First-principles data

Compound  Case  Theory  Remark  Result
amorphous SiO2 with 4.1 OH per nm²  reaction O-H* + CoCp2 → O-Co(C5H5)* + CpH (CoCp2 = bis(cyclopentadienyl)cobalt) at a full inhibitor layer of (dimethylamino)trimethylsilane (bound by SiMe3(NMe2) + H* → SiC3H9* + C2H7N; 2.8 per nm²), less one molecule per cell,, 1.45 nm² cell, gas at 10 Pa  transition-state theory on HSE06-D3(BJ)//r2SCAN+rVV10  not checked against measurements; its electronic state is in doubt; one patch of a glass that a learned potential made; the slab has a lower form; with estimated vibrations  Arrhenius activation energy for desorption of the gaseous product at 250 °C 0.61 eV; lg(k_des/s⁻¹) for gaseous product desorption, T = 250 °C 12.8
polar orthorhombic HfO2 (space group 29) with cation-site La at 6.25% and compensating O vacancies on 1.56% of the O sublattice  ε_biax = +2%, (001) film, one Hf30La2O63 SQS, monodomain, axes: 1 long, 3 along P (P = 0 in fluorite)  r2SCAN meta-GGA  not checked against measurements  elastic stiffness coefficient c11 (Voigt notation) 145 GPa; elastic stiffness coefficient c22 (Voigt notation) 334 GPa; elastic stiffness coefficient c33 (Voigt notation) 334 GPa; elastic stiffness coefficient c23 (Voigt notation) 96 GPa; elastic stiffness coefficient c13 (Voigt notation) 35 GPa; elastic stiffness coefficient c12 (Voigt notation) 38 GPa
gas-phase dissociation NiCp2⁻ (rearranged) → NiCp⁻ + Cp  -  ωB97M-V//ωB97X-D3(BJ)  not checked against measurements; a ground state's spin is unsure  energy of dissociation at 0 K 3.41 eV
β-Ga2O3 twin boundary with twin plane (111)  -  DFT (PBEsol)  from thin grains and few k-points, so it can be tenths of an eV off; the two grains' band edges are offset, which narrows the gap  highest occupied level relative to the bulk valence band maximum -0.03 eV; energy of the lowest empty state relative to the bulk conduction-band edge -0.13 eV
the reaction CH3N* → CH3* + N* on Co(0001)  -  harmonic transition-state theory on rev-vdW-DF2  this method missed its lab check on barriers  log10 of the forward rate constant in s⁻¹ at 200 °C -2.6; log10 of the forward rate constant in s⁻¹ at 300 °C 0.2; log10 of the forward rate constant in s⁻¹ at 400 °C 2.1; log₁₀(k_−1/s⁻¹), reverse step, per site with θ = 1 for each reacting adsorbate, T = 300 °C 0.5
HfO2 in the monoclinic P21/c structure, Sn content 3.12% of cation sites, uncompensated oxygen-vacancy content 3.12% of oxygen sites  cell and ions relaxed to zero stress, single Hf31SnO62 SQS cell  r2SCAN meta-GGA  not checked against measurements  total energy relative to the ferroelectric orthorhombic phase (Pca21) -65.2 meV per formula unit
one Nb atom on free-standing monolayer 1H-MoS2 with one S vacancy in the upper face  -  RPBE on r2SCAN+rVV10 geometries  the same calculation in r2SCAN+rVV10 missed its lab check  adsorption energy at the most stable site, relative to the isolated atom (positive = bound) 4.88 eV; transition-state energy for penetration relative to the free atom -0.66 eV; ΔE_min (ref. adatom on pristine sheet) -2.72 eV; energy change from an adatom on the pristine sheet to the transition state for crossing the sheet 1.50 eV
the gas-phase reaction Hf(CH3O)(MeCp)2(CH3) + SiH3OH → Hf(OSiH3)(CH3O)(MeCp)(CH3) + MeCpH  second reactant: a molecular model of a lone silanol, in its smallest model; surface modeled: silica; MeCpH: 1-methylcyclopentadiene  PW6B95-D3(BJ)//ωB97X-D3(BJ)  not checked against measurements  activation enthalpy ΔH‡ at 298 K for the singlet pathway from isolated reactants 58.5 kJ/mol